Simulation summary

WC run on cubic K in Im-3m, (001) slab, 13.0 Å thick layer (remark: doubtful: it includes the strain energy of another functional's geometry) finished: γ_surf = 0.12 J/m^2; vs observed: K (Im-3m): mean surface energy 0.12 J/m²
r2SCAN run on cubic Al2 Li1 Rh1 in Fm-3m, (110) slab, 12.7 Å thick layer (remark: doubtful: it includes the strain energy of another functional's geometry) finished: γ_surf = 1.44 J/m^2
PBE run on layered hexagonal AlN, (10-10) slab, 8.6 Å thick layer finished: γ_surf = 1.84 J/m^2
LDA run on BaPtZnGa in R3m, (11-20) surface, 8.8 Å film (remark: doubtful: it includes the strain energy of another functional's geometry) finished: γ_surf = 1.14 J/m^2
PET-OMAD-S (machine-learned potential) run on h-WO3 in P6/mmm, (11-20) slab, 5.0 Å thick layer finished: γ_surf = 1.94 J/m^2
PBE run on triclinic Hf1 O4 W1 in P-1, (100) slab, 10.0 Å thick layer finished: γ_surf = 1.65 J/m^2
PBE run on Na2TaNbO6 in R-3, (11-20) surface, 8.3 Å film finished: γ_surf = 1.01 J/m^2
SevenNet-l3i5 (machine-learned potential) run on orthorhombic B1 Co1 Ni1 in Fmmm, (110) slab, 7.1 Å thick layer finished: γ_surf = 2.59 J/m^2
LDA run on dhcp Al, (0001) slab, 11.8 Å thick layer (remark: doubtful: it includes the strain energy of another functional's geometry) finished: γ_surf = 1.00 J/m^2; vs observed: Al (Fm-3m): mean surface energy 0.98 J/m²
PBE run on CrB-type SrSi, (001) slab, 4.1 Å thick layer finished: γ_surf = 0.68 J/m^2
PBE run on rhombohedral ordered Ga0.8Al0.2As in R3m, (11-20) slab, 6.1 Å thick layer finished: γ_surf = 0.63 J/m^2
r2SCAN run on monoclinic Co1 Ge1 Ru1 Si1 in P2_1, (100) slab, 13.9 Å thick layer (remark: doubtful: it includes the strain energy of another functional's geometry) finished: γ_surf = 2.21 J/m^2